Q: What does HSE06 hybrid DFT give for Na on Mg's site next to Na on Mg's site in MgO (space group Fm-3m) (charge -1, spin 1/2, about C2v symmetry, nucleus: Mg with 6 O at 2.03 to 2.12 Å, 2.05 Å from the atom with the most spin, mean of 2 alike) (remark: HSE06, which gave the structure, may spread the hole too far; the isotropic part lacks core polarization)?
A: The ²⁵Mg isotropic hyperfine coupling constant is 5.00 MHz and the anisotropic ²⁵Mg hyperfine coupling constant b (A∥ = a + 2b) is -0.52 MHz.